zinc-blende GaAs (space group F-43m), As on Ga's site next to a vacancy of Ga, charge -1 by r2SCAN (remark: such values missed their lab check; one k-point can split like atoms by about 0.3 eV) => initial-state chemical shift of the arsenic 3d binding energy for one atom 1.2 Å from the centre of the defect, referenced to the perfect lattice 0.09 eV, initial-state chemical shift of the arsenic 3d binding energy for one atom 2.0 Å from the centre of the defect, referenced to the perfect lattice 1.78 eV, initial-state As 3d BE shift vs. the perfect crystal (avg. of 2 atoms, 3.0 Å from defect center) -0.92 eV, initial-state As 3d BE shift vs. the perfect crystal (avg. of 2 atoms, 3.2 Å from defect center) 0.52 eV, initial-state chemical shift of the arsenic 3d binding energy for one atom 3.9 Å from the centre of the defect, referenced to the perfect lattice -0.78 eV, initial-state chemical shift of the arsenic 3d binding energy for one atom 4.3 Å from the centre of the defect, referenced to the perfect lattice 0.55 eV